DFT results

With PBEsol+U, we obtain for FeSbI (space group #31) a lowest zone-centre optic mode frequency (negative when imaginary) of 103.5 cm⁻¹.
With PET-OMat-S (machine-learned potential), we obtain for β-CuGaO2 (biaxial ε_∥ = -0.5%, (100) plane) a lowest zone-centre optic mode frequency (negative when imaginary) of 61.94 cm⁻¹.
Calculations on In2PAs (space group P-4m2) (+4.5% shear strain between [001] and [100]) with GFN1-xTB (tight binding) yield a lowest zone-centre optic mode frequency (negative when imaginary) of 33.36 cm⁻¹.
With DFT-LDA, we obtain for rhombohedral Bi2Se3 (space group #166) (ε_biax = +3% in the (0001) plane, all other strains zero) a lowest zone-centre optic mode frequency (negative when imaginary) of 41.62 cm⁻¹.